First-principles data

The recoil ejection of SiCl from the surface of Si0.5Ge0.5 (100) (2×1) dimer-reconstructed surface, one H per dimer atom, partly Cl-substituted (4.9 Cl/nm² in place of H) (single trajectory, recoil energy 7.965 eV, whole SiCl group kicked along the outward surface normal, 3 Si–Ge bonds to the surface, group's Si atom 2.03 Å below the topmost atom, 1.22 nm² cell, 0 K) was studied in r2SCAN molecular dynamics, where its force pulling the SiCl back (at 120.3 fs) equals 0.63 eV/Å, its force pulling the SiCl back (at 148.9 fs) equals 0.43 eV/Å and its force pulling the SiCl back (at 181.9 fs) equals 0.25 eV/Å.